Crystal	System	Theory	Remark	DOS at the Fermi level in cation layer 1 [per eV per cation]	DOS at the Fermi level in cation layer 2 [per eV per cation]	DOS at the Fermi level in cation layer 3 [per eV per cation]	DOS at the Fermi level in cation layer 4 [per eV per cation]	DOS at the Fermi level in cation layer 5 [per eV per cation]	DOS at the Fermi level in cation layer 6 [per eV per cation]
a shorted capacitor of wurtzite Al0.67Sc0.33N (0001) between Rh-ended RhAl(001) electrodes	8 cation planes thick, ordered alloy with zigzag chains of the rarer cation, CsCl-type RhAl strained to fit the film, abrupt single-domain model, polarized from bottom to top, with one N moved from the film's outermost layer into the electrode at the bottom interface, one per 83 Å², neutral cell, planes counted from the interface that the polarization points away from	r²SCAN+rVV10	not checked against measurements; the electrode is strained by up to 5.3%	0.030	0.0040	0.00044	0.00012	0.00036	0.0018